{"compound": "CH₃NCH₂* → CH₃NCH* + H* on Si-terminated HfSi(210) (b < c < a)", "method": "rev-vdW-DF2", "length of the breaking C-H bond in the transition state [Å]": 1.64, "transition-state imaginary-mode wavenumber with immobile slab atoms, sign dropped [cm-1]": 948, "net Bader charge of the adsorbate at the transition state [e]": -1.45, "ZPE(TS) − ZPE(reactant state) [eV]": -0.14}
{"compound": "low-density a-InGaZnO₄ (ρ = 5.53 g/cm³)", "system": "O atom (bonded to 2 In, 1 Ga and 1 Zn at 1.89 to 2.26 Å), defect-free, quenched sample 7", "method": "r2SCAN with semicore states", "remark": "such values missed their lab check; a learned potential made the glass", "C_Q (e²qQ/h) of ¹⁷O [MHz]": -2.17}
{"compound": "MFM capacitor at 0 V (ferroelectric: tetragonal P4mm PbTiO₃ (001), both electrodes: Pt (001))", "system": "17 cation planes thick, ending in TiO2, fcc Pt strained to fit the film, abrupt single-domain model, with Nb in place of all the outermost cations at its top interface, polarized toward the top interface, planes counted from the interface that the polarization points away from", "method": "r2SCAN+rVV10", "remark": "not checked against measurements", "mean net Bader charge on the cations of cation layer 1 [e]": 2.23, "mean net Bader charge on the cations of cation layer 2 [e]": 1.43, "mean net Bader charge on the cations of cation layer 3 [e]": 2.29, "mean net Bader charge on the cations of cation layer 4 [e]": 1.43, "mean net Bader charge on the cations of cation layer 5 [e]": 2.29, "mean net Bader charge on the cations of cation layer 6 [e]": 1.43}
{"compound": "H atom loss from gaseous IrHCl₃ to form IrCl₃", "method": "ωB97M-V//ωB97X-D3(BJ)", "remark": "not checked against measurements", "dissociation energy at 0 K [eV]": 2.61}
{"compound": "intermediate in the aqueous cleavage of the In-O bond of In(OH)2(H2O)-OIn(OH)2(H2O) (a cluster model of In2O3) by two HF", "system": "3 further explicit waters, etchant at 1 mol/L, its parts already together, a path on which the metal first binds the new group; at this point: with the bond whole and a new group other than water on the metal", "method": "B3LYP-D4/C-PCM", "In–O(leaving group) distance [Å]": 2.211, "new-bond length d(In–F) [Å]": 2.065, "angle between the newly formed bond and the leaving-group bond [degrees]": 171}
{"compound": "CrB-type calcium monosilicide", "space_group": "#63", "system": "r2SCAN structure, axes c < a < b", "method": "HSE06", "resistivity–mean free path product for transport along a, constant-λ approximation [×10⁻¹⁶ Ω m²]": 32.1, "(ρ₀λ)_b, constant mean free path [×10⁻¹⁶ Ω m²]": 55.5, "resistivity–mean free path product for transport along c, constant-λ approximation [×10⁻¹⁶ Ω m²]": 23.8, "ρλ (constant λ, from direction-averaged σ) [×10⁻¹⁶ Ω m²]": 32.9}
{"compound": "gas-phase dissociative electron attachment e⁻ + PhCN → C7H4N⁻ (SMILES N#Cc1[c]cccc1) + H", "system": "parent molecule: benzonitrile", "method": "CCSD(T)//ωB97X-D3(BJ)", "remark": "not checked against measurements", "thermochemical reaction threshold ΔE(0 K) [eV]": 2.92}
{"compound": "tantalum trialuminide", "space_group": "#139", "system": "disorder due to antisite defects, D022 structure, long-range order parameter 0.75, where 1 is ordered and 0 random", "method": "LDA on PBEsol geometries", "N(E_F) [states/(eV atom)]": 0.36, "energy per atom relative to the perfect crystal [eV atom⁻¹]": 0.128}
{"compound": "electron-impact ion-pair formation from gas-phase GeH(NH₂)₃ giving Ge(NH₂)₃⁺ and H⁻", "method": "B2GP-PLYP-D3(BJ)//ωB97X-D3(BJ)", "remark": "not checked against measurements", "thermochemical reaction threshold ΔE(0 K) [eV]": 8.88}
{"compound": "β-ZrF₄(1̄11) surface", "system": "reaction Zr* + 4 F* + 2 Hhfac(g) → Zr vacancy + ZrF2(hfac)2(g) + 2 HF(g) at a top Zr atom (originally bonded to 6 F), 1.80 nm² cell", "method": "HSE06-D3(BJ)//r2SCAN+rVV10", "remark": "r2SCAN+rVV10 missed its lab check on which materials etch", "overall reaction energy, normalised to the number of atoms removed [eV]": 2.07}
{"compound": "t-Hf₀.₅Zr₀.₅O₂ (101) slab in vacuum (P42/nmc, 5 cation layers)", "system": "indexed on a 3.6 × 3.6 × 5.2 Å cell, Hf and Zr in alternate planes, at +1.5% biaxial strain, bare", "method": "one-shot HSE06 on r2SCAN+rVV10 orbitals and geometries", "remark": "not checked against measurements; it may have no barrier to the lower form; only metastable", "surface formation energy (mean of both faces, relative to the equally strained crystal) [J m⁻²]": 1.22, "formation energy from unstrained monoclinic (P21/c) bulk [meV per cation]": 490.0}
{"compound": "amorphous HfO2 with 6.7 OH per nm²", "system": "reaction Ru(dmpd)2 → Ru(dmpd)* + dmpd* (Ru(dmpd)2 = bis(2,4-dimethylpentadienyl)ruthenium), 1.19 nm² cell, gas at 10 Pa", "method": "transition-state theory on optB88-vdW//r2SCAN+rVV10", "remark": "r2SCAN+rVV10 missed its lab check on sticking probabilities; a lower path may exist; crowded by its periodic images; one patch of a glass that a learned potential made; other bonds change too; the product can fall back, so it assumes a further step that takes 1 s; the saddle may be that of another motion; with estimated vibrations", "log10 of net reaction events per site per second at 150 °C, disregarding competing reactions": -30.1, "log10 of net reaction events per site per second at 250 °C, disregarding competing reactions": -24.6, "log10 of net reaction events per site per second at 350 °C, disregarding competing reactions": -22.6, "log10 of net reaction events per site per second at 450 °C, disregarding competing reactions": -21.4}
{"compound": "amorphous InGaO_x (In/Ga = 2/1)", "system": "O atom (bonded to 3 In; 2.61 Å from the defect) at an O vacancy holding two H (charge 0; as two H on metals; the missing O was bonded to 3 In and 1 Ga; nearest metals Ga at 1.9 Å, In at 2.2 Å, In at 2.3 Å, In at 2.5 Å and In at 3.4 Å)", "method": "r²SCAN", "remark": "such values missed their lab check; a learned potential made the glass", "C_Q (e²qQ/h) of ¹⁷O [MHz]": 4.80, "asymmetry η_Q of the quadrupole coupling tensor": 0.32}
{"compound": "PF₃-covered Al/Ru-terminated RuAl(110)", "system": "1.01 nm² cell", "method": "RPBE//rev-vdW-DF2", "remark": "not checked against measurements", "average chemisorption or physisorption energy per adsorbate at 1.0 per nm², negative if bound [eV]": -1.50, "average chemisorption or physisorption energy per adsorbate at 2.0 per nm², negative if bound [eV]": -1.52, "average chemisorption or physisorption energy per adsorbate at 3.0 per nm², negative if bound [eV]": -1.48, "average chemisorption or physisorption energy per adsorbate at 3.9 per nm², negative if bound [eV]": -1.42, "average chemisorption or physisorption energy per adsorbate at 4.9 per nm², negative if bound [eV]": -1.19, "average chemisorption or physisorption energy per adsorbate at 5.9 per nm², negative if bound [eV]": -0.79}
{"compound": "boron-doped Al₀.₆₇Sc₀.₃₃N, hexagonal BN-like polymorph with planarity enforced, 8.33% cation-site doping", "system": "clamped to the wurtzite phase's (0001) plane at +1% biaxial strain, one quasi-random Al28Sc16B4N48 cell", "method": "LDA", "remark": "not checked against measurements", "a [Å]": 3.261, "lattice constant c [Å]": 4.452}
{"compound": "bare Cu(111)", "system": "ordered monolayer of the amine C6H7N (R-NH2 → RNH2*, R = phenyl)", "method": "r2SCAN+rVV10 on rev-vdW-DF2 geometries", "remark": "not checked against measurements; a small difference, which magnifies errors; at one density or more, not every molecule is bonded to the surface", "differential reaction energy per molecule from 3.64 to 4.55 molecules/nm² (negative = favorable) [eV]": -0.8, "differential reaction energy per molecule from 4.55 to 5.21 molecules/nm² (negative = favorable) [eV]": 0.6}
{"compound": "gas-phase dissociative ionization e⁻ + BMe2(O2CH) → BMe2 + O2CH⁺ (rearranged) + 2 e⁻", "method": "CCSD(T)//ωB97X-D3(BJ)", "remark": "not checked against measurements", "thermochemical reaction threshold ΔE(0 K) [eV]": 13.24}
{"compound": "dangling bond of N3≡Ga• type near the Si₃N₄ interface with both polar faces of GaN", "system": "0.6 Å into the GaN from interface 1, the Ga face, (0001), of GaN against Si3N4, Fermi level at the VBM of GaN, against H2 molecules", "method": "r²SCAN", "remark": "one site in one model; not checked against measurements", "E_form(q = +1) with respect to the H-passivated site [eV]": -0.85, "E_form(q = 0) with respect to the H-passivated site [eV]": 1.03, "E_form(q = -1) with respect to the H-passivated site [eV]": 3.52}
{"compound": "Rh(CH₃)F₅(ads) → RhF₅(ads) + CH₃(ads) on Rh(111)", "method": "rev-vdW-DF2", "remark": "a much lower path may exist", "length of the breaking Rh-C bond in the transition state [Å]": 2.47, "transition-state imaginary-mode wavenumber with immobile slab atoms, sign dropped [cm-1]": 122, "net Bader charge of the adsorbate at the transition state [e]": -1.29, "ZPE(TS) − ZPE(reactant state) [eV]": -0.08}
{"compound": "bare TiN(100)", "system": "reaction AlMe2(OiPr) → C5H12AlO* + H* (by C-H scission, with the H going to the surface's N; AlMe2(OiPr) = isopropoxodimethylaluminium), 1.16 nm² cell", "method": "optB88-vdW//r2SCAN+rVV10", "remark": "r2SCAN+rVV10 missed its lab check on barriers", "activation energy E_a referenced to the adsorbed state [eV]": 1.47, "apparent barrier (transition state vs. separated reactants) [eV]": -1.18}
{"compound": "H interstitial in 1:2:1 (In:Ga:Zn) amorphous In-Ga-Zn oxide", "system": "171-atom sample no. 3, Fermi level at the conduction band minimum, against ½H2", "method": "HSE06 (relaxed in HSE06)", "remark": "a learned potential made the glass; the activation energy is too high, to judge by measurements", "combined formation (lowest) and long-range migration energy, E_f + E_b, in the +1 charge state [eV]": 0.62}
{"compound": "V_O–NH complex near the a-SiO₂/a-InGaZnO₄ interface (model 2)", "system": "1.2 Å into the amorphous InGaZnO4 from interface 1", "method": "r²SCAN", "remark": "one site in one model; the defect moves or rebonds away from this site; a nearby site is lower; a lower structure may be missing; not checked against measurements", "passivation reaction energy (negative if exothermic) exchanging atoms with N₂ molecules and H₂ molecules, Fermi level at mid-gap of amorphous InGaZnO₄ [eV]": -0.32, "passivation reaction energy ΔE (reactant NH₃, product H₂, negative if exothermic), E_F at amorphous InGaZnO₄ midgap [eV]": 0.67}
{"compound": "Mo(110) with one threefold-site O atom per two top-layer Mo atoms (2×1 periodicity)", "system": "O atom (bonded to H and C; donating an H bond to O) of intact adsorbed HCOOH, coverage 0.89 per nm²", "method": "PBEsol ΔSCF on r2SCAN+rVV10 geometries", "remark": "at best metastable, as a reacted form is lower", "O 1s core-level binding energy (CLBE, Fermi-level reference, aligned to one measured peak) [eV]": 533.22}
{"compound": "pristine Ru(0001)", "system": "C atom (in CH3; bonded to 3 H, and to 3 Ru of the surface) of the adsorbed product of the step GaMe3 → GaMe2* + Me*, coverage 0.99 per nm²", "method": "RPBE ΔSCF on r2SCAN+rVV10 geometries", "remark": "not checked against measurements; the product may have lower forms", "work-function-corrected C 1s BE shift (adsorbate-free surface Φ added) relative to C coordinated to 3 H and one Ga in trimethylgallium (TMG) vapor [eV]": -0.50}